{"formula": "Cl-terminated α-cristobalite SiO2(101) (4.9 Cl/nm²)", "case": "reaction Mo(PhEt)2 → Mo(PhEt)* + PhEt (Mo(PhEt)2 = bis(ethylbenzene)molybdenum), 1.63 nm² cell, gas at 10 Pa", "xc": "transition-state theory on rev-vdW-DF2//r2SCAN+rVV10", "remark": "this method missed its lab check on sticking probabilities; a higher saddle may lie on the way; a lower path may exist; an upper limit", "Arrhenius activation energy of the surface reaction starting from the adsorbed state at 250 °C [eV]": 2.59, "log10 of the rate constant from the adsorbed state in s⁻¹ at 250 °C": -11.4, "base-10 logarithm of the reactive sticking coefficient, 250 °C": -25.0}
{"formula": "W(110) (clean surface)", "case": "reaction Hf(OtBu)4 → C16H35HfO4* + H* (by C-H scission; Hf(OtBu)4 = tetrakis(tert-butoxo)hafnium) at a full inhibitor layer of butanethiol (bound by BuSH → C4H9S* + ½ H2; 6.1 per nm²), less one molecule per cell,, 1.48 nm² cell, gas at 10 Pa", "xc": "transition-state theory on rev-vdW-DF2//r2SCAN+rVV10", "remark": "not checked against measurements; the reference layer relaxed to a lower form; with estimated vibrations", "Arrhenius activation energy of the surface reaction starting from the adsorbed state at 250 °C [eV]": 2.91, "log10 of the rate constant from the adsorbed state in s⁻¹ at 250 °C": -18.3, "base-10 logarithm of the reverse rate coefficient in s⁻¹ at 250 °C": 7.2, "base-10 logarithm of the reactive sticking coefficient, 250 °C": -31.9}
{"formula": "fluorine-functionalized amorphous HfO2 at a coverage of 6.7 F/nm²", "case": "reaction F* + MoOCl4 → Cl* + MoOFCl3, 1.19 nm² cell, gas at 10 Pa", "xc": "transition-state theory on rev-vdW-DF2//r2SCAN+rVV10", "remark": "not checked against measurements; one patch of a glass that a learned potential made; the slab has a lower form; with estimated vibrations", "Ea for desorption of the gaseous product (Arrhenius, 250 °C) [eV]": 1.14, "log10 of the desorption rate constant of the gaseous product in s⁻¹ at 250 °C": 7.4}
{"formula": "Cu(111) (clean surface)", "case": "reaction TiI4 → TiI3* + I* at a full inhibitor layer of aniline (bound by aniline → C6H6N* + ½ H2; 5.4 per nm²), less one molecule per cell,, 1.48 nm² cell", "xc": "r2SCAN+rVV10", "interatomic distance between the reacting titanium and iodine atoms at the transition state [Å]": 2.99, "interatomic distance between the reacting iodine and copper atoms at the transition state [Å]": 3.64}
{"formula": "Co(0001) (clean surface)", "case": "reaction HfCl4 → HfCl3* + Cl* at a full inhibitor layer of butylphosphonic acid (bound by BuPO3H2 → PC4H10O3* + ½ H2; 5.4 per nm²), less one molecule per cell,, 1.47 nm² cell", "xc": "rev-vdW-DF2//r2SCAN+rVV10", "remark": "not checked against measurements; the inhibitors move aside, over an unknown barrier", "energy change of reaction from isolated reactants to adsorbed products [eV]": -0.59}
{"formula": "amorphous Si3N4 with 4.3 NH2 and 4.3 NH per nm², carrying the product of N-H* + Ru(acac)3 → N-Ru(acac)2* + Hacac", "case": "reaction Ru(acac)2* + H2 → RuH(acac)* + Hacac, 2.33 nm² cell, gas at 10 Pa", "xc": "transition-state theory on optB88-vdW//r2SCAN+rVV10", "remark": "not checked against measurements; its edge-sharing tetrahedra may be unusually reactive; one patch of a glass that a learned potential made; the slab has a lower form", "Ea for desorption of the gaseous product (Arrhenius, 250 °C) [eV]": 1.11, "log10 of the desorption rate constant of the gaseous product in s⁻¹ at 250 °C": 6.7}
{"formula": "bare (100) face of TiN", "case": "Mo(CO)6 adsorbed on a full inhibitor layer of hexanethiol (bound by HexSH → C6H13S* + ½ H2; 5.6 per nm²), 1.78 nm² cell, gas at 10 Pa", "xc": "transition-state theory on optB88-vdW//r2SCAN+rVV10", "remark": "not checked against measurements; its electronic state is in doubt; with estimated vibrations", "log10 θeq of the intact molecule at 250 °C, neglecting reactions": -9.3}
{"formula": "OH-terminated amorphous Al2O3 (7.2 OH nm⁻²)", "case": "reaction O-H* + Ru(acac)3 → O-Ru(acac)2* + Hacac (Ru(acac)3 = tris(acetylacetonato)ruthenium), 2.22 nm² cell", "xc": "rev-vdW-DF2//r2SCAN+rVV10", "remark": "not checked against measurements; one patch of a glass that a learned potential made; other bonds change too; the product isn't quite the equation's; the slab has a lower form", "energy of the separated products relative to the separated reactants [eV]": 0.83}
{"formula": "Ru(0001) (clean surface)", "case": "tetraisopropoxohafnium adsorbed on a full inhibitor layer of (dimethylamino)trimethylsilane (bound by SiMe3(NMe2) → SiC5H14N* + ½ H2; 1.9 per nm²), 1.57 nm² cell", "xc": "optB88-vdW//r2SCAN+rVV10", "remark": "not checked against measurements", "molecular adsorption energy, E(surface + molecule) − E(surface) − E(molecule) [eV]": -1.11}
{"formula": "dimerized Si(100)-(2×1) slab bearing one NH2 per dimer along one side of the row and one H per dimer along the other", "case": "reaction MoOCl4 → MoCl4* + O*, 1.18 nm² cell", "xc": "r2SCAN+rVV10", "remark": "this method missed its lab check on barriers", "energy of the transition state with respect to the separated reactants [eV]": -0.57}
{"formula": "Mo(110) (clean surface)", "case": "reaction MoO2Cl2 → MoO2Cl* + Cl* at a full inhibitor layer of pinacolborane (bound by HBpin → BC6H12O2* + ½ H2; 2.6 per nm²), less one molecule per cell,, 1.54 nm² cell, gas at 10 Pa", "xc": "transition-state theory on rev-vdW-DF2//r2SCAN+rVV10", "remark": "not checked against measurements; the product can fall back, so it assumes a further step that takes 1 s; with estimated vibrations", "lg(r_net / s⁻¹) per site, competing pathways excluded, T = 250 °C": 0.5, "lg(r_net / s⁻¹) per site, competing pathways excluded, T = 400 °C": 0.4, "lg(r_net / s⁻¹) per site, competing pathways excluded, T = 550 °C": 0.3}
{"formula": "wurtzite-type CoO(0001) surface with a bridging OH coverage of 5.7 nm⁻² (model of the native oxide of Co)", "case": "reaction [C4H9O3P]H* + Hf(NMe2)4 → [C4H9O3P]Hf(NMe2)3* + HNMe2 (Hf(NMe2)4 = tetrakis(dimethylamido)hafnium) at a full inhibitor layer of butylphosphonic acid (bound by BuPO3H2 → PC4H10O3* + H*; 2.8 per nm²), 1.40 nm² cell", "xc": "optB88-vdW//r2SCAN+rVV10", "remark": "not checked against measurements; a chelated product may be lower; a surface atom is drawn up, over an unknown barrier; this method nearly closes the oxide's gap", "energy change of reaction from isolated reactants to adsorbed products [eV]": -2.75, "energy of the separated products relative to the separated reactants [eV]": -1.90}
{"formula": "amorphous MoO3 surface bearing 4.1 OH groups per square nanometer, a model of the native oxide on Mo metal", "case": "reaction MoCl5 → MoCl4* + Cl* at a full inhibitor layer of (dimethylamino)trimethylsilane (bound by SiMe3(NMe2) + H* → SiC3H9* + C2H7N; 2.7 per nm²), less one molecule per cell,, 1.46 nm² cell", "xc": "rev-vdW-DF2//r2SCAN+rVV10", "remark": "not checked against measurements; a structure isn't fully relaxed; a surface atom is drawn up, over an unknown barrier; from a constrained structure, not a true saddle; one patch of a glass that a learned potential made", "energy of the transition state with respect to the separated reactants [eV]": 0.09, "surface reaction barrier starting from the adsorbed state [eV]": 1.12, "ΔE‡ shift of the TS level by the inhibitor (inhibited − uninhibited, best site on each) [eV]": 0.84}
{"formula": "Ir(111) (clean surface)", "case": "reaction HfCp(NMe2)3 → C11H22HfN3* + H* (by C-H scission; HfCp(NMe2)3 = (cyclopentadienyl)tris(dimethylamido)hafnium), 1.02 nm² cell", "xc": "rev-vdW-DF2//r2SCAN+rVV10", "remark": "not checked against measurements", "energy change of reaction from isolated reactants to adsorbed products [eV]": -2.96}
{"formula": "clean C54-TiSi2(001)", "case": "reaction HfCp(OMe)3 → Hf(C5H5)(OMe)2* + OMe* (HfCp(OMe)3 = (cyclopentadienyl)trimethoxohafnium), 1.57 nm² cell", "xc": "rev-vdW-DF2//r2SCAN+rVV10", "remark": "r2SCAN+rVV10 missed its lab check on barriers; other bonds change too; the slab has a lower form", "surface reaction barrier starting from the adsorbed state [eV]": 0.43, "energy of the transition state with respect to the separated reactants [eV]": -2.84}
{"formula": "amorphous TiO2 (4.1 OH per nm²) after chemisorption of Mo(PhEt)2 as O-Mo(PhEt)(PhEt·H)* at O-H* sites, with no ligand released", "case": "H2 adsorbed, 1.46 nm² cell", "xc": "r2SCAN+rVV10", "remark": "one patch of a glass that a learned potential made; the precursor's own reaction is doubtful", "μ_cell(after adsorption) − μ_cell(before adsorption), positive for the positive end outward [e Å]": -0.01, "zero-point vibrational energy correction to E_ads [eV]": 0.04, "harmonic adsorption entropy at 250 °C and 1 bar [J/(mol K)]": -62}
{"formula": "AlN(0001), with NH2 on three in four of the top Al atoms and NH3 on the rest, carrying the product of N-H* + Ru(EtCp)(dmpd) → N-Ru(EtCp)* + Hdmpd", "case": "H2 adsorbed, 1.00 nm² cell", "xc": "HSE06-D3(BJ)//r2SCAN+rVV10", "remark": "not checked against measurements; the polar slab has an unscreened field; the precursor's own reaction is doubtful", "molecular adsorption energy, E(surface + molecule) − E(surface) − E(molecule) [eV]": -0.14}
{"formula": "4H-SiC(0001), with one H on each top Si atom", "case": "reaction Si-H* + Hf(MeCp)2Me(OMe) → Si-Me* + HfH(MeCp)2(OMe) (Hf(MeCp)2Me(OMe) = methoxo(methyl)bis(methylcyclopentadienyl)hafnium), 0.98 nm² cell", "xc": "r2SCAN+rVV10", "remark": "on the hexagonally stacked one of this polytype's two terraces", "dTS(Si–C) of the bond formed in the reaction [Å]": 2.12, "dTS(Hf–H) of the bond formed in the reaction [Å]": 2.51, "Si–H separation at the saddle point for the bond that breaks [Å]": 1.64, "minimum possible magnitude of the transition state's imaginary frequency [cm-1]": 66}